Calculated properties

PBEsol gives ScAl5N6 (scandium aluminum nitride) (C2/m, no. 12) (uniaxially strained by +2% along [010], zero transverse strain) a me* of 0.48 m_0.
rSCAN predicts that NbVO5 (niobium vanadium oxide) (Cm, no. 8) (+1.6% isotropic strain within the (001) plane) (remark: doubtful) has a me* of 2.56 m_0.
r²SCAN gives K2GeBr6 (P4/mnc) (on the lattice of K2SnBr6) a me* of 0.54 m_0.
rev-vdW-DF2 predicts that B2O3 (diboron trioxide) (R-3c, no. 167) has a me* of 0.68 m_0.
PBE gives GaLu3O6 (gallium lutetium oxide) (R3, no. 146) a me* of 0.36 m_0.
r²SCAN predicts that CdSnO3 (cadmium metastannate) (Pnma, no. 62) has a me* of 0.19 m_0.
r²SCAN gives ordered CaHf0.5Zr0.5O3 (P4/mmm, no. 123) a me* of 0.53 m_0.
vdW-DF-C09 predicts that K2SnBr6 (potassium hexabromostannate(IV)) (P2_1/c, no. 14) ((001) in-plane biaxial strain of -1.5%, no out-of-plane cell relaxation) has a me* of 0.58 m_0.
rev-vdW-DF2 gives SrZrO3 (strontium zirconium trioxide) (Pm-3m, no. 221) (under 20 GPa pressure) a me* of 0.44 m_0.
LAK predicts that Pb3Zr2O7 (I4/mmm) has a me* of 0.45 m_0.
PBEsol predicts that Sr2HfSnO6 (strontium hafnium tin oxide) (I4/m, no. 87) has a me* of 0.38 m_0.
PBEsol gives ScInGa2O6 (scandium indium gallium oxide) (R3, no. 146) (under 12 GPa pressure) a me* of 0.31 m_0.